Q: What does GGA-PBEsol give for a rhodium dopant on a silicon site in B20 NiSi (1/16 substitution)?
A: The density of states within about 0.4 eV of the Fermi level is 0.347 states/eV per atom.

Task: estimate the optB88-vdW result for orthorhombic Pd2Ti4SiGe3 (#38).
Answer: density of states within about 0.4 eV of the Fermi level 0.687 states/eV per atom

Task: estimate the r2SCAN+rVV10 result for C substituting for N (site 1 of 8) in W5Cr3N8 (P3m1) (12.5% C).
Answer: density of states within about 0.4 eV of the Fermi level 0.429 states/eV per atom, spin polarisation near the Fermi level 10.90 %, net spin moment of the cell 5.681 μB and largest spin moment on one atom 1.811 μB

Task: estimate the TM result for L12 Pd3Fe (Pm-3m).
Answer: density of states within about 0.4 eV of the Fermi level 0.897 states/eV per atom, spin polarisation near the Fermi level -49.12 % and largest spin moment on one atom 3.303 μB
As measured, Pd3Fe (Pm-3m) has an ordered moment of 3 μB (Cu3Au (L1_2) type, ordered, for Fe, extrapolated to 0 K, neutron diffraction and magnetization).

Task: estimate the LDA result for a neutral vacant titanium site in hexagonal SnTiScN (#186) (supercell of 32 atoms).
Answer: density of states within about 0.4 eV of the Fermi level 0.432 states/eV per atom

Q: What does r2SCAN+rVV10 give for a rhenium dopant on a manganese site in rhombohedral Mn3CrHf2 (#166) (1/12 substitution) (remark: doubtful)?
A: The density of states within about 0.4 eV of the Fermi level is 0.667 states/eV per atom, the spin polarisation near the Fermi level is 0.90 %, the net spin moment of the cell is 13.45 μB and the largest spin moment on one atom is 2.811 μB.

Q: What does r²SCAN give for a neutral Sr vacancy (7-fold site) in Sr8In2P (P-1) (33-atom cell)?
A: The density of states within about 0.4 eV of the Fermi level is 0.820 states/eV per atom.

Q: What does GGA-PBEsol give for Co substituting for Ru in YMnRuC2 (I-4m2) (1 in 5)?
A: The density of states within about 0.4 eV of the Fermi level is 0.608 states/eV per atom, the spin polarisation near the Fermi level is -15.46 % and the largest spin moment on one atom is 1.256 μB.

Task: estimate the HSE result for an iron dopant on a tin site in alpha-SnO (1/16 substitution).
Answer: density of states within about 0.4 eV of the Fermi level 0.009 states/eV per atom, net spin moment of the cell 4 μB and largest spin moment on one atom 3.540 μB

Task: estimate the HSE result for a neutral Au-on-Zn antisite (11-fold site) in Au2Zn3Sn2 (P63/mmc) (42-atom cell).
Answer: density of states within about 0.4 eV of the Fermi level 0.286 states/eV per atom

Task: estimate the HSE result for tetragonal In2Zr9Sc (#123).
Answer: density of states within about 0.4 eV of the Fermi level 0.834 states/eV per atom

Task: estimate the HISS result for Ga substituting for Al in Ca2PdAl3 (R-3m) (1 in 12).
Answer: density of states within about 0.4 eV of the Fermi level 0.374 states/eV per atom

Task: estimate the GGA-PBEsol result for a strontium dopant on an yttrium site (12-fold site) in monoclinic InCuY4 (#11) (1/16 substitution).
Answer: density of states within about 0.4 eV of the Fermi level 1.052 states/eV per atom

Q: What does HISS give for a neutral vacant copper site in monoclinic CuIr2La2 (#12) (supercell of 30 atoms)?
A: The density of states within about 0.4 eV of the Fermi level is 0.423 states/eV per atom.

Q: What does BEEF-vdW give for Pt substituting for Ni in TiCoNiCu (Pmmm) (1 in 8)?
A: The density of states within about 0.4 eV of the Fermi level is 0.455 states/eV per atom.

Task: estimate the r2SCAN+SOC result for Mg substituting for Bi in SrPd2Bi (R-3m) (1 in 8) (remark: doubtful).
Answer: density of states within about 0.4 eV of the Fermi level 0.437 states/eV per atom

Task: estimate the r²SCAN result for Ni substituting for V in VTaO4 (I-4m2) (1 in 5).
Answer: density of states within about 0.4 eV of the Fermi level 0.153 states/eV per atom, spin polarisation near the Fermi level 93.27 % and net spin moment of the cell 9 μB

Q: What does rev-vdW-DF2 give for neutral silicon on the gold site in hexagonal AuYSi (#187) (supercell of 36 atoms)?
A: The density of states within about 0.4 eV of the Fermi level is 0.511 states/eV per atom.

Q: What does rev-vdW-DF2 give for triclinic InWOBr4 (#2) (remark: doubtful: it relaxed to a cell whose proportions differ from the given one's by over 8%)?
A: The density of states within about 0.4 eV of the Fermi level is 0.560 states/eV per atom.

Q: What does r2SCAN+SOC give for a neutral vacant mercury site in hexagonal Hg2Ca (#191) (supercell of 36 atoms)?
A: The density of states within about 0.4 eV of the Fermi level is 0.462 states/eV per atom.

Task: estimate the HSE result for a silicon dopant on an arsenic site (4-fold site) in monoclinic CuYAs2 (#12) (1/16 substitution) (remark: doubtful: the cells may differ in a second way, such as a distortion that only some of them made, so their differences needn't come from the stated change).
Answer: density of states within about 0.4 eV of the Fermi level 0.147 states/eV per atom

Task: estimate the GGA-PBEsol result for trigonal NiMn2Sr3O9 (#164).
Answer: density of states within about 0.4 eV of the Fermi level 0.668 states/eV per atom, spin polarisation near the Fermi level 57.48 %, highest zone-centre vibration of the computed cell 629.8 cm⁻¹ and largest spin moment on one atom 2.089 μB

Q: What does r2SCAN+D3(BJ)-ATM+SOC give for a palladium dopant on a silicon site in trigonal TiSi2 (#153) (1/18 substitution)?
A: The density of states within about 0.4 eV of the Fermi level is 0.472 states/eV per atom.

Task: estimate the LDA result for orthorhombic GaMgSr (#62).
Answer: density of states within about 0.4 eV of the Fermi level 0.715 states/eV per atom

Task: estimate the GGA-PBEsol result for monoclinic In2Ru8Sc5Hf (#10).
Answer: density of states within about 0.4 eV of the Fermi level 0.829 states/eV per atom, shear modulus (Hill average) 73.45 GPa, Young's modulus (Hill average) 192.8 GPa, highest zone-centre vibration of the computed cell 280.5 cm⁻¹, energy of mixing from Hf3Ru4In and Sc3Ru4In in the R-3m structure -12.18 meV/atom and Poisson's ratio (Hill average) 0.313

Q: What does r²SCAN give for a neutral In-on-Ta antisite in TaFe4In (F-43m) (24-atom cell)?
A: The density of states within about 0.4 eV of the Fermi level is 0.600 states/eV per atom, the spin polarisation near the Fermi level is -11.63 %, the net spin moment of the cell is 34 μB and the largest spin moment on one atom is 2.499 μB.

Task: estimate the GGA-PBEsol result for a molybdenum dopant on a titanium site (4-fold site) in rhombohedral Ti8C4N (#166) (1/16 substitution).
Answer: density of states within about 0.4 eV of the Fermi level 0.469 states/eV per atom

Task: estimate the HSE result for Ir substituting for Ru in TaRuP (Pnma) (1 in 8).
Answer: density of states within about 0.4 eV of the Fermi level 0.218 states/eV per atom

Q: What does GGA-PBEsol give for a substitutional aluminum impurity in hcp Cu (+1.5% biaxial strain in the (0001) plane, 1/36 doping) (remark: doubtful)?
A: The density of states within about 0.4 eV of the Fermi level is 0.335 states/eV per atom.

Task: estimate the LDA result for cubic PdGeTe (#198).
Answer: density of states within about 0.4 eV of the Fermi level 0.342 states/eV per atom

Q: What does rev-vdW-DF2 give for a neutral Zr vacancy in ZrPd2Sb (P63/mmc) (32-atom cell)?
A: The density of states within about 0.4 eV of the Fermi level is 0.589 states/eV per atom.

Q: What does GGA-PBEsol give for a neutral Y vacancy (site 2 of 2) in CaY3Si8 (P-4m2) (48-atom cell)?
A: The density of states within about 0.4 eV of the Fermi level is 0.387 states/eV per atom.